First-principles data

Calculations on a (001) slab of K3WS4 in I-43m, #217 (15.2 Å film) with WC (remark: doubtful: it includes the strain energy of another functional's geometry) yield a surface energy of 0.25 J/m2.
With HSE06, we obtain for the (110) surface of BaPt2Sb2 in C2/m (19.1 Å film) (remark: doubtful: it includes the strain energy of another functional's geometry) a surface energy of 0.60 J/m2.
Calculations on a (10-10) slab of Pd2NiTe6 in P-31m, #162 (17.9 Å film) with PET-OMat-S (machine-learned potential) yield a surface energy of 0.52 J/m2.
With r2SCAN, we obtain for a (010) slab of Sr4Ag in Fdd2, #43 (3.8 Å film) (remark: doubtful: it includes the strain energy of another functional's geometry) a surface energy of 0.55 J/m2.
Calculations on the (110) surface of CaPtAs in Pmc21 (7.8 Å film) with PBEsol yield a surface energy of 1.17 J/m2.
Calculations on a (010) slab of La2IrPd in P2_1/m, #11 (8.7 Å film) with PBEsol yield a surface energy of 1.19 J/m2.
With r2SCAN, we obtain for a (11-20) slab of HfTaVC2 in R3m, #160 (9.3 Å film) a surface energy of 3.20 J/m2.
With HSE06, we obtain for a (110) slab of MnP-type PtGe in Pnma, #62 (6.2 Å film) (remark: doubtful: it includes the strain energy of another functional's geometry) a surface energy of 1.34 J/m2.
Calculations on a (100) slab of FeCo3Pd3 in Imm2, #44 (4.0 Å film) with r2SCAN (remark: doubtful: it includes the strain energy of another functional's geometry) yield a surface energy of 1.97 J/m2.
Calculations on a (11-20) slab of Mg4Pt2PdAg in R-3m, #166 (4.5 Å film) with PBEsol yield a surface energy of 1.18 J/m2.
Calculations on the (100) surface of Y2ScGe2 in P4/mbm (10.9 Å film) with HSE06 (remark: doubtful: it includes the strain energy of another functional's geometry) yield a surface energy of 1.55 J/m2.
Calculations on a (100) slab of TaNbPd in P4/nmm, #129 (8.2 Å film) with MACE-MPA-0 (machine-learned potential) yield a surface energy of 2.41 J/m2.